We ran r²SCAN on an interstitial Li atom neighboring an interstitial O atom in diamond cubic silicon (charge +1, Cs symmetry, local vibrational mode: the highest of 4) and found that its isotope shift of the harmonic wavenumber (¹⁸O in place of ¹⁶O at the defect's O) is -47.7 cm-1. When O-site C neighboring Hf-site Y in monoclinic hafnium dioxide (charge 0, at a 3-fold site of O, C1 symmetry, local vibrational mode: the only one) is calculated with r²SCAN (remark: its lab check passed, but had no case like this), the isotope shift of the harmonic wavenumber (¹³C in place of ¹²C at the defect's C) is -24.2 cm-1 and the isotope shift of the harmonic wavenumber (¹⁸O in place of ¹⁶O at an O 1.48 Å from the defect's C) is -9.5 cm-1. We ran r²SCAN on Si-site B neighboring an interstitial Cu atom in low quartz (silicon dioxide) (charge 0, C1 symmetry, local vibrational mode: the 4th highest of 4, in a phonon gap) (remark: its lab check passed, but had no case like this; may lie within the host's longitudinal optical band) and found that its isotope shift of the harmonic wavenumber (¹⁰B in place of ¹¹B at the defect's B) is 26.2 cm-1.